Within PBEsol, silicon replacing aluminum (site 1 of 5) in Co2NiCu2Al5 (P4mm) (20% Si) (remark: doubtful) is found to have a net spin moment of the cell of 0.231 μB and a largest spin moment on one atom of 0.326 μB.
Within LAK, a neutral Ca vacancy in CaCl2 (Fm-3m) (24-atom cell) (remark: doubtful: the moment doesn't fit the electron count, so bands are partly filled on this k-mesh) is found to have a net spin moment of the cell of 1.512 μB and a largest spin moment on one atom of 0.109 μB.